First-principles data

1. one Ar atom on free-standing graphene with a divacancy whose 4 rim atoms are replaced by O: transition-state theory on RPBE-D3(0) on r2SCAN+rVV10 geometries (remark: not checked against measurements; rough, by a factor of ten or more; no tunnelling) log10 k (through-sheet barrier-crossing rate k in s⁻¹ per opening, from gas at 1 bar, 25 °C) -92.3, log10 k (through-sheet barrier-crossing rate k in s⁻¹ per opening, from gas at 1 bar, 400 °C) -37.7
2. one Xe atom on free-standing monolayer h-BN with a triangular nine-atom hole (six B and three N) whose 9 rim atoms each carry one H: transition-state theory on HSE06-D3(BJ) on r2SCAN+rVV10 geometries (remark: not checked against measurements; rough, by a factor of ten or more; no tunnelling) log10 k (through-sheet barrier-crossing rate k in s⁻¹ per opening, from gas at 1 bar, 25 °C) -0.3, log10 k (through-sheet barrier-crossing rate k in s⁻¹ per opening, from gas at 1 bar, 400 °C) 3.3
3. single He atom on freestanding graphene with one C monovacancy: transition-state theory on HSE06-D3(BJ) on r2SCAN+rVV10 geometries (remark: not checked against measurements; assumes that the spin changes freely; rough, by a factor of ten or more; no tunnelling) log10 k (through-sheet barrier-crossing rate k in s⁻¹ per opening, from gas at 1 bar, 25 °C) -53.1, log10 k (through-sheet barrier-crossing rate k in s⁻¹ per opening, from gas at 1 bar, 400 °C) -19.9
4. one HCl molecule on free-standing monolayer h-BN with a ten-atom hole (two fused rings) whose 8 rim atoms each carry one H, the relaxed defect's two sides differ, and one is called the upper: transition-state theory on r2SCAN+rVV10 (remark: not checked against measurements; rough, by a factor of ten or more; no tunnelling) log10 k (through-sheet barrier-crossing rate k in s⁻¹ per opening, from gas at 1 bar, 25 °C) 1.7, log10 of the permeation rate prefactor (s⁻¹ per pore, from the gas phase at 1 bar, 25 °C) 4.9, log10 k (through-sheet barrier-crossing rate k in s⁻¹ per opening, from gas at 1 bar, 400 °C) 4.0, log10 of the permeation rate prefactor (s⁻¹ per pore, from the gas phase at 1 bar, 400 °C) 5.4